{"formula": "W4N3", "sg": "I4/mmm", "xc": "PBEsol", "E_f [eV atom⁻¹]": -0.10}
{"formula": "Pb2ZrTiO6 (PZT 50/50)", "sg": "Pmm2", "xc": "LDA", "V/N [Å^3/atom]": 13.2}
{"formula": "NbNi3", "sg": "Pm-3m", "case": "at 7.5 GPa", "xc": "PET-OMat-S (machine-learned potential)", "isotropic shear modulus μ (Hill approximation) [GPa]": 59.53, "VRH Young's modulus [GPa]": 164.4, "C11 [GPa]": 292.1, "C12 [GPa]": 197.6, "C44 [GPa]": 69.51, "Poisson's ratio (Voigt–Reuss–Hill average)": 0.380}
{"formula": "Zr2TaNbN4", "sg": "P2/m", "case": "under 8 GPa", "xc": "MS2", "electronic density of states near the Fermi level (within about 0.2 eV) [states/eV per atom]": 0.345}